DFT results

compound & space group & case & theory & remark & result \\
\hline
K2NaNb3O9 & No. 156 & - & AM05 & doubtful: it includes the strain energy of another functional's geometry & E_mix (ref. KNbO3 and NaNbO3, both R3m) 1.628 meV per atom \\
ordered Ge0.25Si0.75 & No. 156 & P dopant on a Si site (site 5 of 9), 1-in-27 replacement & GGA-PBE & - & substitutional energy 0.46 eV \\
Sc2In2AlN5 & Imm2 & (010) surface, 4.6 Å film & AM05 & doubtful: it includes the strain energy of another functional's geometry & surface formation energy 1.06 J/m² \\
GeBiSbSe4 & - & Mg dopant on a Sb site in a sheet, 1-in-4 replacement & HSE & doubtful & net magnetic moment of the simulation cell (spin only) 1 Bohr magnetons \\